formula	space group	functional	result
AuLi$_{4}$NaO$_{4}$	#12	r²SCAN	n(Au 5d) per atom summed over filled states 8.8; centroid of the occupied Au 5d PDOS (E$_{VBM}$ = 0) -4.03 eV; n(O 2p) per atom summed over filled states 5.3; centroid of the occupied O 2p PDOS (E$_{VBM}$ = 0) -2.09 eV
AcLaS$_{3}$	#62	r2SCAN+rVV10	n(S 3p) per atom summed over filled states 4.7; centroid of the occupied S 3p PDOS (E$_{VBM}$ = 0) -1.72 eV
GaMgCa	#189	r²SCAN	n(Ga 4s) per atom summed over filled states 1.7; centre of gravity of the occupied Ga 4s states with respect to the Fermi energy -5.92 eV; n(Ga 4p) per atom summed over filled states 3.5; centre of gravity of the occupied Ga 4p states with respect to the Fermi energy -1.40 eV
InCu$_{2}$Mg	#225	r²SCAN	n(Cu 3d) per atom summed over filled states 9.8; centre of gravity of the occupied Cu 3d states with respect to the Fermi energy -3.51 eV; n(In 5s) per atom summed over filled states 1.4; centre of gravity of the occupied In 5s states with respect to the Fermi energy -6.52 eV; n(In 5p) per atom summed over filled states 3.3; centre of gravity of the occupied In 5p states with respect to the Fermi energy -3.36 eV
SnAlV$_{4}$C$_{2}$	#187	r²SCAN	n(V 3d) per atom summed over filled states 3.9; centre of gravity of the occupied V 3d states with respect to the Fermi energy -2.58 eV; n(Al 3p) per atom summed over filled states 2.3; centre of gravity of the occupied Al 3p states with respect to the Fermi energy -3.25 eV; n(Sn 5s) per atom summed over filled states 1.4; centre of gravity of the occupied Sn 5s states with respect to the Fermi energy -8.37 eV
PbNaRb$_{3}$O$_{4}$	#14	r²SCAN	n(Rb 4p) per atom summed over filled states 5.9; centroid of the occupied Rb 4p PDOS (E$_{VBM}$ = 0) -9.59 eV; n(Pb 6s) per atom summed over filled states 1.2; centroid of the occupied Pb 6s PDOS (E$_{VBM}$ = 0) -7.03 eV; n(Pb 6p) per atom summed over filled states 1.1; centroid of the occupied Pb 6p PDOS (E$_{VBM}$ = 0) -1.85 eV
Y$_{6}$O$_{5}$F$_{8}$	#18	r²SCAN	n(Y 4d) per atom summed over filled states 1.1; centroid of the occupied Y 4d PDOS (E$_{VBM}$ = 0) -2.98 eV; n(O 2p) per atom summed over filled states 4.9; centroid of the occupied O 2p PDOS (E$_{VBM}$ = 0) -1.42 eV; n(F 2p) per atom summed over filled states 5.6; centroid of the occupied F 2p PDOS (E$_{VBM}$ = 0) -4.13 eV
Ba2MgAu	P4/mmm	r²SCAN	n(Ba 5p) per atom summed over filled states 6.0; centre of gravity of the occupied Ba 5p states with respect to the Fermi energy -14.25 eV; n(Au 5d) per atom summed over filled states 9.9; centre of gravity of the occupied Au 5d states with respect to the Fermi energy -4.45 eV